Simulation summary

[r2SCAN molecular dynamics] H-terminated Si(110) (one H per surface Si) after addition of 1.6 HF per nm², recoil ejection of SiHF2 from the surface, kick along the outward normal to the group SiHF2 as a whole, which has 1 Si-Si bond to the surface and whose Si lies 0.91 Å below the highest atom, 1.25 nm² cell at 0 K, one trajectory after a recoil of 4.869 eV: rise of the SiHF2 (at 14.8 fs) = 0.540 Å, rise of the SiHF2 (at 29.8 fs) = 1.02 Å, rise of the SiHF2 (at 47.8 fs) = 1.52 Å, rise of the SiHF2 (at 70.3 fs) = 2.01 Å, rise of the SiHF2 (at 103.3 fs) = 2.51 Å